First-principles data

Task: estimate the r2SCAN result for cubic Co₁₀GeB₃ (space group Fm3̄m).
Answer: mean Bader atomic volume of cobalt 10.3 Å³, mean Bader atomic volume of germanium 12.9 Å³ and mean Bader atomic volume of boron 7.4 Å³

Task: estimate the r2SCAN+rVV10 result for monoclinic LaY₂ScBi₄ intermetallic (space group P2/m).
Answer: shortest Sc–Bi bond length 3.10 angstrom, shortest Y–Bi bond length 3.10 angstrom and shortest La–Bi bond length 3.21 angstrom

Q: What does r2SCAN give for beta-osmium tetraphosphide (space group P1̄)?
A: The mean Bader atomic volume of osmium is 16.9 Å³ and the mean Bader atomic volume of phosphorus is 15.4 Å³.

Task: estimate the r2SCAN result for monoclinic strontium copper arsenide Sr₃Cu₂As₄ (space group C2/m).
Answer: density of electronic states at ε_F 0.038 per eV per atom

Q: What does r2SCAN give for tetragonal scandium ruthenium silicide Sc₃Ru₅Si₂ (space group P4/mbm) (remark: metallic, and in good metals electrons carry most of the heat)?
A: The Pugh's ratio B/G is 2.08, the speed of sound (longitudinal) is 6.22 km s⁻¹, the transverse elastic wave velocity v_t is 3.37 km s⁻¹, the mean acoustic wave velocity is 3.76 km s⁻¹, the θ_D is 449 K and the κ_L,min is 1.2 W m-1 K-1.

Q: What does r2SCAN give for tetragonal strontium iridium copper arsenide Sr₂Ir₃CuAs₄ (space group P4̄m2)?
A: The shortest Ir–As bond length is 2.47 angstrom, the shortest Cu–As bond length is 2.54 angstrom and the shortest Sr–As bond length is 3.27 angstrom.

Q: What does r2SCAN+rVV10 give for MnIn2Se2S2 (space group R3m)?
A: The shortest Mn–S bond length is 2.36 angstrom, the shortest In–S bond length is 2.50 angstrom, the shortest In–Se bond length is 2.57 angstrom and the shortest Mn–Se bond length is 2.69 angstrom.

Task: estimate the r2SCAN+rVV10 result for La2Ni2Te (space group P-6m2).
Answer: reflectance at 450 nm 44 %, reflectance at 550 nm 44 %, reflectance at 633 nm 44 % and reflectance at 650 nm 44 %

Task: estimate the r2SCAN+U result for Sr3Co3O8 (space group Cm).
Answer: total magnetic moment per atom 0.21 Bohr magnetons per atom

Task: estimate the r2SCAN result for tetragonal SrTiPt₂Al intermetallic (space group I4̄m2).
Answer: Ti 3d orbital occupancy per atom 2.8, titanium 3d band centre (filled states only, Fermi level at zero) -2.38 eV, Pt 5d orbital occupancy per atom 9.0, platinum 5d band centre (filled states only, Fermi level at zero) -3.99 eV, Al 3p orbital occupancy per atom 2.4 and aluminum 3p band centre (filled states only, Fermi level at zero) -3.36 eV

Q: What does r2SCAN give for rhombohedral thallium niobium fluoride TlNbF₆ (space group R3̄)?
A: The main component V_zz of the EFG tensor at F is 3.51 ×10²¹ V/m² and the (V_xx − V_yy)/V_zz at the F site is 0.17.

Task: estimate the r2SCAN result for aluminogermanate sodalite Al₃Na₄Ge₃O₁₂Cl.
Answer: shortest Ge–O bond length 1.74 angstrom, shortest Al–O bond length 1.75 angstrom, shortest Na–O bond length 2.31 angstrom and shortest Na–Cl bond length 2.71 angstrom

Task: estimate the HSE06 result for monoclinic Ag₂TeS (space group P2₁).
Answer: theoretical E_gap 1.18 eV

Task: estimate the r2SCAN+U result for wurtzite MnO (space group P63mc).
Answer: size of the O NMR quadrupolar coupling C_Q 0.166 MHz and frequency of the uppermost O NQR line 0.050 MHz

Task: estimate the r2SCAN result for tetragonal TiPd₄Zn₃ intermetallic (space group I4/mmm).
Answer: size of the Pd NMR quadrupolar coupling C_Q 36.2 MHz and frequency of the uppermost Pd NQR line 9.83 MHz

Q: What does r2SCAN shifted to the HSE06 gap give for trigonal rubidium dysprosium tungsten oxide RbDyW₂O₈ (space group P3̄m1) (remark: 4f levels left out)?
A: The direct-transition absorption onset at α = 1 × 10⁴ cm⁻¹ is 6.28 eV, the theoretical excess of the optical onset over the energy gap is 0.11 eV, the direct-transition absorption onset at α = 10 × 10⁴ cm⁻¹ is 6.50 eV, the direct absorption coefficient at 589 nm is 0.00 per μm and the theoretical maximum power conversion efficiency of a 0.5 μm thick solar cell from direct absorption is 0.0 %.